First-principles data

methyl-terminated amorphous SiO₂ with residual OH (2.8 Si-CH₃ and 1.4 OH per nm²), a model of SiOCH, reaction O-H* + Ru(dmpd)2 → O-Ru(dmpd)* + Hdmpd (Ru(dmpd)2 = bis(2,4-dimethylpentadienyl)ruthenium), lateral cell area 1.45 nm², under 10 Pa of gas; transition-state theory on rev-vdW-DF2//r2SCAN+rVV10 (remark: this method missed its lab check on sticking probabilities; one patch of a glass that a learned potential made; the saddle may be that of another motion; the slab may have a lower form); Arrhenius activation energy of the reaction from the adsorbed state at 250 °C 1.24 eV; log10(k/s⁻¹) from the adsorbed state at 250 °C 1.6; base-10 logarithm of the reverse rate coefficient in s⁻¹ at 250 °C 4.4; log10 of the reaction probability at 250 °C -10.2